Calculated properties

Ir3Ge7 (Im-3m)
functional: r2SCAN, harmonic
single-axis r.m.s. atomic displacement √⟨u²⟩ of Ge at T = 298 K (r2SCAN meta-GGA): 0.0699 angstrom

Sr2Ge (Fm-3m), element: Ge
functional: r2SCAN, harmonic
single-axis r.m.s. atomic displacement √⟨u²⟩ of Ge at T = 298 K (r2SCAN meta-GGA): 0.1074 angstrom

hexagonal Ti₄GeN₃ (#194), element: Ge
functional: r2SCAN, harmonic
single-axis r.m.s. atomic displacement √⟨u²⟩ of Ge at T = 298 K (r2SCAN meta-GGA): 0.081 angstrom